Formula; System; Functional; Remark; Vibrational frequency in the harmonic approximation [cm⁻¹]
(101)-oriented alpha-cristobalite SiO2 with 4.9 Q3 Si-OH surface sites per nm²; gain peak (mostly the symmetric O-C stretch of CH bonded to two O) in the infrared difference spectrum (after less before, reacting groups only, field normal to the surface, 20 cm-1 line width) of the step O-Ru(C5H5)* + HCOOH → O-Ru(O2CH)* + CpH (earlier: RuCp2 binds at O-H and loses Cp as CpH), simulation cell of 1.6 nm²; r²SCAN+rVV10; "such values missed their lab check in r2SCAN+rVV10; the product may have lower forms"; 1365